Simulation summary

aqueous [Pb(SO4)2(H2O)3]²⁻ (roughly square pyramidal, singlet, ligand bound by 2 sulfuryl O; ligand, in any protonation state: sulfate) was studied in ωB97M-V/SMD//B3LYP-D4 with no outer waters, where its lowest Wiberg bond order from Pb to the ligand's sulfuryl O equals 0.28, its highest Wiberg bond order from Pb to the ligand's sulfuryl O equals 0.29, its Pb–O_w Wiberg bond index (min) equals 0.19 and its largest Wiberg index between lead and any aqua ligand equals 0.30.